With DFT-PBEsol, we obtain for the (110) surface of Hf3Au5 (P4/mmm) (9.9 Å film) a density of states within about 0.2 eV of the Fermi level of 0.519 states/eV per atom.

With hybrid DFT (HSE06), we obtain for a Lu substitutional in silver (1 in 27) a density of states within about 0.4 eV of the Fermi level of 0.284 states/eV per atom.